Q: What does r2SCAN meta-GGA give for NiPS [P2₁3, #198] (remark: the magnetic order is undecided)?
A: The net spin moment is 0.19 μ_B/atom.

Q: What does r2SCAN meta-GGA give for PaGeSb [P4/nmm, #129]?
A: The net spin moment is 0.00 μ_B/atom.

Q: What does r2SCAN meta-GGA give for half-Heusler TiIrSn?
A: The net spin moment is 0.32 μ_B/atom.

Task: estimate the r2SCAN+rVV10 result for GeICl [Pnma, #62].
Answer: net spin moment 0.00 μ_B/atom

Q: What does r2SCAN meta-GGA give for Mg₂IrH₄ [C2/m, #12]?
A: The net spin moment is 0.00 μ_B/atom.

Q: What does DFT (PBEsol) give for Ti3NbSb2 [P-4m2]?
A: The net spin moment is 0.00 μ_B/atom.

Q: What does r2SCAN meta-GGA give for PON [Ima2, #46]?
A: The net spin moment is 0.00 μ_B/atom.

Q: What does r2SCAN meta-GGA give for Li2MgCd3 [Cmmm]?
A: The net spin moment is 0.00 μ_B/atom.

Task: estimate the HSE06 hybrid DFT result for RbBiO₂ [C2/c, #15].
Answer: net spin moment 0.00 μ_B/atom

Task: estimate the r2SCAN meta-GGA result for Cs₁₂Zr₆AsF₃₃ [P1, #1].
Answer: net spin moment 0.00 μ_B/atom

Task: estimate the r2SCAN+rVV10 result for LiTlMg₂Te₃ [P3m1, #156].
Answer: net spin moment 0.00 μ_B/atom

Q: What does r2SCAN meta-GGA give for Pb₂MgMoO₆ [R3, #146]?
A: The net spin moment is 0.00 μ_B/atom.

Q: What does r2SCAN+U give for Li₂CuFeF₆ [P1, #1]?
A: The net spin moment is 0.00 μ_B/atom.

Task: estimate the r2SCAN meta-GGA result for CdAlSbTe [Pca21].
Answer: net spin moment 0.00 μ_B/atom

Q: What does r2SCAN meta-GGA give for NaZnNi₃O₅ [P-1, #2]?
A: The net spin moment is 0.00 μ_B/atom.

Task: estimate the r2SCAN meta-GGA result for KCu₂VSe₄ [Ama2, #40].
Answer: net spin moment 0.00 μ_B/atom